{"compound": "tetragonal Nb6VRu", "space_group": "I4/mmm, No. 139", "method": "r²SCAN", "remark": "metallic, and in good metals electrons carry most of the heat", "bulk-to-shear modulus ratio": 3.06, "longitudinal elastic wave velocity (v_l) [km/s]": 5.52, "transverse acoustic velocity [km/s]": 2.63, "mean sound velocity v_m [km/s]": 2.96, "Debye temperature [K]": 344, "amorphous limit of the lattice thermal conductivity [W/m·K]": 0.91}
{"compound": "tetragonal YFeRhSi2", "space_group": "I-4m2, No. 119", "method": "r²SCAN", "remark": "metallic, and in good metals electrons carry most of the heat", "bulk-to-shear modulus ratio": 1.68, "longitudinal elastic wave velocity (v_l) [km/s]": 6.13, "transverse acoustic velocity [km/s]": 3.53, "mean sound velocity v_m [km/s]": 3.92, "Debye temperature [K]": 466, "amorphous limit of the lattice thermal conductivity [W/m·K]": 1.2}